DFT results

When Hf incorporated on the Ti sublattice (site 1 of 3) in Ge2 Pt5 Si3 Ti5 [Imm2] (20% Hf) is calculated with optB88-vdW, the calculated widest gap near the Fermi level is 0.968 eV and the calculated gap between filled and empty levels is 0.968 eV.
We ran DFT (r2SCAN) on Ga incorporated on the Zn sublattice in Cd1 P4 Si2 Zn1 [I$\bar{4}$] (1 in 5) and found that its calculated widest gap near the Fermi level is 1.677 eV and its calculated gap between filled and empty levels is 0.000 eV.
We ran r2SCAN+D3(BJ)-ATM on a neutral H vacancy (2-fold site) in KH3Cu2P2O8F2 [C2/m] (36-atom cell) and found that its calculated widest gap near the Fermi level is 2.709 eV and its calculated gap between filled and empty levels is 0.000 eV.
We ran CAM-B3LYP on a neutral Cd-on-Zn antisite (site 3 of 3) in CdZn3SnO6 [R3m] (33-atom cell) and found that its calculated widest gap near the Fermi level is 3.425 eV and its calculated gap between filled and empty levels is 3.425 eV.
We ran hybrid DFT (HSE06) on SrAs [P-6m2] and found that its calculated widest gap near the Fermi level is 0.625 eV and its calculated gap between filled and empty levels is 0.625 eV.
We ran HSEsol on a neutral Na-site vacancy in a sheet of disodium hexachloropalladate (36-atom cell) and found that its calculated widest gap near the Fermi level is 2.563 eV, its calculated gap between filled and empty levels is 0.140 eV, its net spin moment of the cell is 1 μB and its largest spin moment on one atom is 0.160 μB.
We ran DFT (r2SCAN) on Ge12 Mg11 O36 Pb1 [C2] and found that its calculated widest gap near the Fermi level is 2.155 eV and its calculated gap between filled and empty levels is 2.155 eV.
When In incorporated on the Hg sublattice in Hg1 S2 Zn1 [P$\bar{4}$m2] (1 in 8) is calculated with hybrid DFT (HSE06), the calculated widest gap near the Fermi level is 1.456 eV and the calculated gap between filled and empty levels is 0.000 eV.